First-principles data

Compound & Case & Theory & Remark & Result \\
\hline
amorphous mixed oxide of indium, gallium and zinc in the atomic proportions 5:1:3 & In atom (neighbours O at 2.02, 2.07, 2.26 and 2.27 Å; H at 1.79 Å; nearest metal Zn at 3.31 Å; 1.79 Å from the defect) at an O vacancy holding two H (charge +2; as one H on metal and a hydroxyl; the missing O was bonded to 2 In, 1 Ga and 1 Zn; nearest metals In at 2.2 Å, Zn at 2.2 Å, In at 2.3 Å, Ga at 2.3 Å and In at 3.4 Å) & LAK on r2SCAN geometries & such values missed their lab check, which had only other elements; a learned potential made the glass & ¹¹⁵In quadrupole coupling C_Q (eQV_zz/h) 247 MHz; asymmetry η$_Q$ of the quadrupole coupling tensor 0.06 \\
a-InGaO (In:Ga = 2:1) & In atom (neighbours O at 2.10, 2.10, 2.12, 2.24 and 2.26 Å; nearest metal Ga at 3.18 Å; 2.59 Å from the defect) at interstitial H (charge +1; as a hydroxyl; nearest metals In at 2.6 Å, In at 2.6 Å, In at 2.8 Å, Ga at 2.8 Å and Ga at 3.0 Å) & DFT-r2SCAN & such values missed their lab check, which had only other elements; a learned potential made the glass & ¹¹⁵In quadrupole coupling C_Q (eQV_zz/h) -217 MHz; asymmetry η$_Q$ of the quadrupole coupling tensor 0.23 \\
a-InZnO (In:Zn = 1:1) & In atom (bonded to 6 O; 3.66 Å from the defect) at an O vacancy (charge 0; the missing O was bonded to 2 In and 2 Zn; nearest metals In at 1.7 Å, In at 2.0 Å, Zn at 2.1 Å, Zn at 2.5 Å and In at 3.6 Å) & HSE06 on r2SCAN geometries & such values missed their lab check, which had only other elements; a learned potential made the glass & ¹¹⁵In quadrupole coupling C_Q (eQV_zz/h) 29 MHz \\
amorphous In-Ga oxide (In:Ga = 3:1) & In atom (bonded to 5 O; to 6 O without the defect; 2.24 Å from the defect) at an O vacancy holding one H (charge -1; as H on metal; the missing O was bonded to 4 In; nearest metals In at 1.7 Å, In at 2.3 Å, In at 2.4 Å, In at 2.7 Å and In at 3.2 Å) & LAK on r2SCAN geometries & such values missed their lab check, which had only other elements; a learned potential made the glass; it may ionize in a larger cell; metals trap two of the electrons, and in HSE06 such forms are almost never as stable as charge +1 & ¹¹⁵In quadrupole coupling C_Q (eQV_zz/h) 154 MHz \\
a-InZnO (In:Zn = 1:2) & In atom (bonded to 6 O; 3.41 Å from the defect) at interstitial H (charge +1; as a hydroxyl; nearest metals Zn at 2.2 Å, Zn at 2.5 Å, In at 2.6 Å, In at 2.6 Å and In at 2.8 Å) & DFT-r2SCAN & such values missed their lab check, which had only other elements; a learned potential made the glass; the sign means little, as η is near 1 & ¹¹⁵In quadrupole coupling C_Q (eQV_zz/h) 133 MHz; asymmetry η$_Q$ of the quadrupole coupling tensor 0.96 \\
amorphous In2O3 & In atom (bonded to 5 O at 2.08 to 2.23 Å), defect-free, quenched sample 7 & DFT-r2SCAN & such values missed their lab check, which had only other elements; a learned potential made the glass & ¹¹⁵In quadrupole coupling C_Q (eQV_zz/h) 279 MHz; asymmetry η$_Q$ of the quadrupole coupling tensor 0.47 \\
a-InGaO (In:Ga = 1:1) & In atom (bonded to 6 O at 2.06 to 2.48 Å), non-defective cell, melt-quench realization 5 & HSE06 on r2SCAN geometries & such values missed their lab check, which had only other elements; a learned potential made the glass & ¹¹⁵In quadrupole coupling C_Q (eQV_zz/h) -156 MHz \\
amorphous mixed oxide of indium, gallium and zinc in the atomic proportions 1:3:2 & In atom (bonded to 5 O; to 6 O without the defect; 3.82 Å from the defect) at an O vacancy holding two H (charge 0; as two H on metals; the missing O was bonded to 1 Ga and 3 Zn; nearest metals Zn at 1.7 Å, Zn at 2.0 Å, Ga at 2.3 Å, Zn at 2.9 Å and Ga at 3.2 Å) & HSE06 on r2SCAN geometries & such values missed their lab check, which had only other elements; a learned potential made the glass & ¹¹⁵In quadrupole coupling C_Q (eQV_zz/h) 233 MHz \\
amorphous In-Ga-Zn oxide (In:Ga:Zn = 3:1:1) & In atom (bonded to 5 O at 2.07 to 2.32 Å), defect-free, quenched sample 8 & HSE06 on r2SCAN geometries & such values missed their lab check, which had only other elements; a learned potential made the glass & ¹¹⁵In quadrupole coupling C_Q (eQV_zz/h) 229 MHz \\
a-InZnO (In:Zn = 2:1) & In atom (bonded to 6 O; 2.97 Å from the defect) at interstitial H (charge -1; as H on metal; nearest metals In at 1.9 Å, In at 2.0 Å, Zn at 2.5 Å, Zn at 2.8 Å and In at 3.0 Å) & HSE06 on r2SCAN geometries & such values missed their lab check, which had only other elements; a learned potential made the glass; usually not the lowest form at this charge & ¹¹⁵In quadrupole coupling C_Q (eQV_zz/h) 214 MHz \\
amorphous mixed oxide of indium, gallium and zinc in the atomic proportions 2:1:3 & In atom (bonded to 5 O; to 6 O without the defect; 2.34 Å from the defect) at an O vacancy (charge 0; the missing O was bonded to 2 In, 1 Ga and 1 Zn; nearest metals In at 2.3 Å, In at 2.4 Å, Zn at 2.5 Å, Ga at 3.0 Å and Zn at 3.2 Å) & DFT-r2SCAN & such values missed their lab check, which had only other elements; a learned potential made the glass & ¹¹⁵In quadrupole coupling C_Q (eQV_zz/h) -252 MHz; asymmetry η$_Q$ of the quadrupole coupling tensor 0.81 \\
a-InGaZnO$_4$ (cooling rate 270 K/ps) & In atom (neighbours O at 2.03, 2.07, 2.15, 2.22 and 2.27 Å; nearest metal Ga at 3.01 Å; 2.2 Å from the defect) at an O vacancy (charge +2; the missing O was bonded to 1 In, 1 Ga and 1 Zn; nearest metals Zn at 1.9 Å, In at 2.2 Å, Zn at 2.5 Å, Ga at 3.1 Å and Zn at 3.4 Å) & DFT-r2SCAN & such values missed their lab check, which had only other elements; a learned potential made the glass; includes a lasting rearrangement of the glass; the sign means little, as η is near 1 & ¹¹⁵In quadrupole coupling C_Q (eQV_zz/h) 274 MHz; asymmetry η$_Q$ of the quadrupole coupling tensor 0.99 \\
amorphous In-Ga-Zn oxide (In:Ga:Zn = 3:2:1) & In atom (bonded to 6 O at 2.09 to 2.28 Å), defect-free, quenched sample 3 & HSE06 on r2SCAN geometries & such values missed their lab check, which had only other elements; a learned potential made the glass; the sign means little, as η is near 1 & ¹¹⁵In quadrupole coupling C_Q (eQV_zz/h) 102 MHz \\
amorphous mixed oxide of indium, gallium and zinc in the atomic proportions 4:1:1 & In atom (bonded to 5 O; 2.69 Å from the defect) at interstitial H (charge -1; as a hydroxyl; nearest metals In at 2.6 Å, In at 2.7 Å, In at 2.8 Å, Zn at 3.2 Å and In at 3.2 Å) & DFT-r2SCAN & such values missed their lab check, which had only other elements; a learned potential made the glass; it may ionize in a larger cell; metals trap two of the electrons, and in HSE06 such forms are almost never as stable as charge +1 & ¹¹⁵In quadrupole coupling C_Q (eQV_zz/h) 191 MHz; asymmetry η$_Q$ of the quadrupole coupling tensor 0.56 \\
amorphous mixed oxide of indium, gallium and zinc in the atomic proportions 1:2:1 & In atom (bonded to 5 O and 1 H; to 5 O without the defect; 2.07 Å from the defect) at interstitial H (charge -1; as H on metal; nearest metals Ga at 1.7 Å, In at 2.1 Å, Zn at 3.5 Å, Ga at 3.6 Å and Ga at 3.8 Å) & DFT-r2SCAN & such values missed their lab check, which had only other elements; a learned potential made the glass; usually not the lowest form at this charge; includes a lasting rearrangement of the glass & ¹¹⁵In quadrupole coupling C_Q (eQV_zz/h) 394 MHz; asymmetry η$_Q$ of the quadrupole coupling tensor 0.32 \\
a-InGaO (In:Ga = 1:2) & In atom (bonded to 5 O and 1 H; to 5 O without the defect; 1.91 Å from the defect) at interstitial H (charge -1; as H on metal; nearest metals Ga at 1.7 Å, In at 1.9 Å, Ga at 3.1 Å, Ga at 3.2 Å and In at 3.2 Å) & DFT-r2SCAN & such values missed their lab check, which had only other elements; a learned potential made the glass; usually not the lowest form at this charge; includes a lasting rearrangement of the glass & ¹¹⁵In quadrupole coupling C_Q (eQV_zz/h) 133 MHz; asymmetry η$_Q$ of the quadrupole coupling tensor 0.62 \\